First-principles data

compound  space group  case  method  remark  result
PtAl2  Fm-3m, No. 225  C interstitial migration, in its equilibrium configuration C kicks out a host Pt atom and occupies its site  PBEsol + harmonic transition-state theory on rescaled r2SCAN geometries and vibrations  not checked against measurements; the lowest interstitial has a host atom off its site, which may take a high barrier to reach; in the undisturbed crystal it would dissolve less, bind to vacancies more strongly and perhaps move faster  log₁₀ D (D in m²/s) at 100 °C -28.2; log₁₀ D (D in m²/s) at 400 °C -18.9; log₁₀ D (D in m²/s) at 800 °C -14.6; activation energy for diffusion from the Arrhenius slope at 400 °C 1.55 eV; base-10 logarithm of the Arrhenius prefactor for diffusion in m²/s at 400 °C -7.3
polar orthorhombic (Pca21) HfO2 with Be on 3.12% of the cation sites and compensating vacancies on 1.56% of the O sites  -  (111) film at +2% biaxial strain, one quasi-random Hf31BeO63 cell, uniform polarization reversal with oxygen crossing the cation planes, through Pbcm  HSE06 on r2SCAN+rVV10 geometries  not checked against measurements  polarization switching barrier 227.3 meV per formula unit
amorphous In-Ga-Zn oxide (In:Ga:Zn = 3:2:1)  -  11 O atoms (those within 4 Å of the defect) at an O vacancy (charge 0; the missing O was bonded to 1 In, 2 Ga and 1 Zn; nearest metals In at 1.6 Å, Ga at 1.6 Å, Ga at 2.7 Å, Zn at 3.1 Å and Ga at 3.2 Å)  r2SCAN  not checked against measurements; a learned potential made the glass; the structure isn't a minimum in HSE06  mean initial-state chemical shift in O 1s binding energy with respect to the same sites in the defect-free host -0.04 eV
shorted capacitor of wurtzite Al0.67Sc0.33N (0001) on Pt(111) and under Nb-ended NbN(111)  -  8 cation planes thick, ordered alloy with zigzag chains of the rarer cation, fcc Pt and rock-salt NbN strained to fit the film, abrupt single-domain model, at the bottom electrode  TASK on r2SCAN+rVV10 geometries  the same calculation in r2SCAN+rVV10 missed its lab check; the top electrode is strained by up to 5.0%; a band edge is near the Fermi level in r2SCAN+rVV10, so carriers may spill into the film; includes any change in the interface's bonding  change in electron barrier height on polarisation reversal (pointing away from the electrode minus towards it) -0.69 eV
gaseous Ru(NH2)2Cl2  -  -  r2SCAN-D4//ωB97X-D3(BJ)  -  triplet energy relative to the singlet state 19.2 kJ mol⁻¹
tungstenite (WS2)  P6_3/mmc, No. 194  Ti_W defect, 2H phase, at the experimental lattice parameters, q = 0  r2SCAN  such values missed their lab check, which had only other elements  initial-state S 2p core-level binding-energy shift relative to the perfect crystal, averaged over 6 atoms 2.4 Å from the defect center -0.61 eV; initial-state W 4f core-level binding-energy shift relative to the perfect crystal, averaged over 6 atoms 3.2 Å from the defect center -0.23 eV; defect-induced change in the 2p binding energy of one sulfur atom 3.9 Å from the center of the defect (initial-state model, relative to the perfect crystal) -0.15 eV; initial-state S 2p core-level binding-energy shift relative to the perfect crystal, averaged over 2 atoms 4.0 Å from the defect center -0.15 eV
aqueous oxidation of the Si-Sb bond of SiH2(OH)-SbH2 (a cluster model of antimony-doped silicon) by H2O2 with NH3  -  multi-step oxidation pathway, 3 extra explicit waters, 1 mol L⁻¹ pre-associated etchant  ωB97M-V/SMD//B3LYP-D4  this method missed its lab check  electronic energy of the reactant complex relative to the isolated reactants -41.6 kJ mol⁻¹; electronic energy of TS1 (Si–O bond formation) relative to the isolated reactants -15.7 kJ mol⁻¹; Eel(INT1, adduct) − Eel(separated reactants) -39.1 kJ mol⁻¹; electronic energy change from the isolated reactants to transition state 2 (Si-Sb bond dissociation) -36.0 kJ mol⁻¹; electronic energy of the second intermediate (bond cleaved, new group on the central atom) relative to the separated reactants -44.9 kJ mol⁻¹; electronic energy of the third transition state relative to the separated reactants (Sb-O forms, O-O breaks and H transfer) -26.1 kJ/mol
amorphous ternary oxide containing indium and gallium in a mole ratio of 1 to 1  -  O atom (bonded to 1 In and 2 Ga; to 2 In and 2 Ga without the defect; 2.91 Å from the defect) at interstitial H (charge -1; as a hydroxyl; nearest metals Ga at 2.3 Å, Ga at 2.6 Å, In at 2.6 Å, Ga at 2.6 Å and In at 2.7 Å)  LAK on r2SCAN geometries  such values missed their lab check; a learned potential made the glass; metals trap two of the electrons, and in HSE06 such forms are almost never as stable as charge +1; includes a lasting rearrangement of the glass  ¹⁷O quadrupole coupling constant (C_Q) 4.93 MHz
elementary step CH2CH(ad) → CH2(ad) + CH(ad) on HfSi(210) terminated by Si atoms (axis order b < c < a)  -  -  harmonic transition-state theory on r2SCAN+rVV10//rev-vdW-DF2  the same calculation in rev-vdW-DF2 missed its lab check on barriers  log10 of the rate constant of the forward reaction in s⁻¹ at 200 °C -4.6; log10 of the rate constant of the forward reaction in s⁻¹ at 300 °C -1.5; log10 of the rate constant of the forward reaction in s⁻¹ at 400 °C 0.8; log10 of the reverse reaction rate per site in s⁻¹ at unit coverages and 300 °C -3.0
hydroxylated monoclinic HfO2(001) surface (7.6 bridging OH/nm²)  -  surface Hf atom (bonded to 6 O, and to Cl of the adsorbate; 1.1 Å below the adsorbate-free surface's top heavy atom; one of 2 alike) beside intact adsorbed HfCl4, adsorbate coverage of 0.95 per nm²  r2SCAN ΔSCF on r2SCAN+rVV10 geometries  its lab check passed, but had no case like this; partly dissociated, with a bond stretched by over 18%; less sure for a transition metal in a compound  Hf 4f7/2 binding energy shift relative to the substrate peak -0.05 eV; initial-state part of BE(Hf 4f7/2) − BE(substrate Hf 4f7/2) -0.17 eV; final-state (screening) contribution to the Hf 4f7/2 binding energy shift from the substrate line 0.12 eV
amorphous ternary oxide containing indium and zinc in a mole ratio of 1 to 2  -  Zn atom (bonded to 4 O; 3.01 Å from the defect) at an O vacancy (charge +2; the missing O was bonded to 1 In and 3 Zn; nearest metals Zn at 2.3 Å, In at 2.4 Å, Zn at 2.8 Å, Zn at 2.9 Å and Zn at 3.0 Å)  r2SCAN  not checked against measurements; a learned potential made the glass; without the cell's charged background, about 0.2 eV higher per unit of positive charge; with the core hole its sign may differ  initial-state ΔBE(Zn 1s) vs. the Zn mean in the defect-free film 0.80 eV; initial-state zinc 1s core-electron binding energy minus that of the same atom without the defect 0.57 eV
short-circuited Re(0001)/HfO2(111)/Re(0001) capacitor with a polar Pca2_1 film  -  6 cation layers thick, hcp Re strained to match the film, abrupt interfaces, single domain, polarization relative to cubic fluorite  PBEsol on r2SCAN+rVV10 geometries  not checked against measurements  Ez in the film (+z along the out-of-plane polarization) 1.2 MV/cm